Compound; Space group; Case; Theory; Remark; Mean electron effective mass [electron masses]
tetragonal CSe2; P4_2/mnm; at 0.5 GPa; rVV10; -; 0.75
tetragonal LuAgS2; I4_1md; at 1.5 GPa; mBEEF; -; 0.30
Sr2Sc2O5; P4/mmm; -2% uniaxial strain along [100]; r²SCAN; -; 0.75
orthorhombic Al4Se4TeS; Pmm2; +1.5% biaxial strain in the (100) plane; r²SCAN; doubtful; 0.33
rhombohedral Cs3Rb2CuBiSb; R3m; at 4 GPa; PBEsol; -; 0.44
monoclinic Mg2Pb3GeSn2Te8; C2/m; -; r²SCAN; doubtful; 0.21
monoclinic YAgSSe; P2_1; -; mTASK; -; 0.40
Yb4Sb2O; I4/mmm; on the lattice of Yb4As2O; r²SCAN; -; 0.12
Ba2Ca2AsBiS; I4mm; -; rSCAN; -; 0.23
triclinic PbBiAsO5; P-1; -; r2SCAN+rVV10; -; 0.65
triclinic C4H4N2O3; P-1; at 3 GPa; r2SCAN+D3(BJ); -; 1.82
K2CdSnBr6; R3; -; optB88-vdW; -; 0.40